Simulation summary

With TASK, we obtain for a Si vacancy near the SiO2 interface on both polar faces of 4H-SiC (model 3) (z = 3.2 Å on the 4H-SiC side of interface 1 (Si-face (0001) 4H-SiC against SiO2), bonded to 4 C atoms) (remark: one site in one model; the defect moves or rebonds away from this site; a broken-symmetry spin state; the same calculation in HSE06 missed its lab check) an effective electron correlation energy, U_eff, of the defect in charge state +1 of 0.71 eV, an effective electron correlation energy, U_eff, of the defect in charge state 0 of -0.84 eV and an effective electron correlation energy, U_eff, of the defect in charge state -1 of 0.85 eV.

Calculations on the gas-phase addition CrO2Cl2 + CH3OH → Cr(OHCH2O)(OH)Cl2 with CCSD(T)//ωB97X-D3(BJ) (remark: not checked against measurements) yield an enthalpy of reaction at 298 K of -163.6 kJ mol⁻¹.